Computed values

## 3C-SiC, W atom occupying a Si lattice site (W_{Si}), 3C polytype, charge +1, spin 1/2, about D2d symmetry, nucleus: Si with 4 C at 1.87 to 1.90 Å, 3.13 Å from the atom with the most spin, mean of 8 alike
DD-PBE0 on HSE06 geometries results
remark: the isotropic part lacks core polarization
isotropic ²⁹Si hyperfine parameter A_iso: -46.4 MHz
silicon-29 dipolar hyperfine coupling constant (A∥ − A_iso)/2: -2.99 MHz